| crystal | symmetry | functional | layer thickness between outermost atomic planes [Å] | layer strain upon isolation from the bulk [%] | stacking period per layer in the parent crystal [Å] | closest interlayer contact distance [Å] |
|---|---|---|---|---|---|---|
| triclinic Fe1 Mg1 Mn5 O12 | P1, No. 1 | r²SCAN+U+rVV10 | 6.88 | 0.0 | 9.32 | 2.91 |
| Mg3MnCl8 | R-3m | r²SCAN+U+rVV10 | 2.76 | 0.0 | 5.83 | 3.71 |